Calculated properties

We ran r2SCAN-D4//PBE0-D3(BJ) on the gas-phase reaction GaI3 + H2O → GaI2(OH) + HI (remark: not checked against measurements; the saddle lies below the separated products; the barrier from the reactants' complex may be much higher) and found that its single-step enthalpy of the transition state relative to separated reactants at 298 K is 46.0 kJ mol⁻¹. We ran rev-vdW-DF2//r2SCAN+rVV10 on InMe2(OiPr) adsorbed on α-cristobalite SiO2(101) with 4.9 single silanols per nm² (coverage 0.61 per nm², reacted: InC5H14O (with H from the surface, on O)) (remark: the same calculation in r2SCAN+rVV10 missed its lab check; counts from the monomer, though the vapour can be largely dimers; other products may be lower) and found that its E_ads for reactive adsorption from the gas phase (negative if exothermic) is -1.74 eV. When a Zn atom (bonded to 5 O at 1.94 to 2.15 Å) in a-In–Ga–Zn–O with cation ratio In:Ga:Zn = 2:3:1 (defect-free, quenched sample 1) is calculated with HSE06 on r2SCAN geometries (remark: such values missed their lab check; a learned potential made the glass), the ⁶⁷Zn quadrupole coupling constant (C_Q) is -15.3 MHz. When gaseous NbMe4 (name: tetramethylniobium) is calculated with ωB97M-V//ωB97X-D3(BJ) (remark: not checked against measurements), the vertical ionisation energy (VIE) is 6.51 eV, the adiabatic ionization energy (AIE) is 6.22 eV, the vertical electron affinity EA_v is 0.35 eV, the electron affinity (adiabatic) is 0.74 eV and the vertical detachment energy (VDE) of the anion is 1.01 eV. We ran r2SCAN-D4//ωB97X-D3(BJ) on gas-phase CF2CFCF2 fragmenting into CF2CFCF and atomic fluorine (parent molecule: pentafluoroallyl radical) (remark: not checked against measurements) and found that its ΔE_diss(0 K) is 4.64 eV. When Al on Ga's site next to interstitial F in InGaZnO4 [P2/m] (with its cations ordered, in its lowest form at each charge) is calculated with HSE (remark: not checked against measurements), the lowest principal value of the force dipole tensor at defect charge q = -1, Fermi level at the top of the valence band (positive when it dilates the crystal) is -1.6 eV, the median eigenvalue of Pij for q = -1 and EF = Ev (positive = lattice expansion) is 6.6 eV and the highest principal component of the elastic dipole tensor, P_max (charge state -1, Fermi level at the valence band maximum, positive for expansion of the host) is 11.9 eV. When the reaction Ru(C6H6)(chd)* + O* → Ru(C6H6)* + cyclo[CH(O)CH2CH2CHCHCH]* on Ru(0001) precovered with 5.0 O per nm² (1.59 nm² cell, chd: 1,3-cyclohexadiene) is calculated with harmonic transition-state theory on r2SCAN+rVV10//rev-vdW-DF2 (remark: the same calculation in rev-vdW-DF2 missed its lab check on clean surfaces' barriers; only an estimate, as no saddle converged; may be too fast, as any rise to the separated fragments isn't counted), the log10 of the forward rate coefficient in s⁻¹ per surface site at 200 °C, for unit coverages of the reactants is -37.0, the log10 of the forward rate coefficient in s⁻¹ per surface site at 300 °C, for unit coverages of the reactants is -28.1 and the log10 of the forward rate coefficient in s⁻¹ per surface site at 400 °C, for unit coverages of the reactants is -21.9. We ran LAK on r2SCAN geometries on a Zn atom (bonded to 4 O; 3.81 Å from the defect) at an O vacancy holding two H (charge 0; as two H on metals; the missing O was bonded to 2 In and 2 Zn; nearest metals Zn at 1.9 Å, Zn at 2.3 Å, In at 2.4 Å, In at 2.6 Å and Zn at 2.7 Å) in a-InZnO (In:Zn = 1:3) (remark: such values missed their lab check; a learned potential made the glass; includes a lasting rearrangement of the glass) and found that its ⁶⁷Zn quadrupole coupling constant (C_Q) is 25.6 MHz.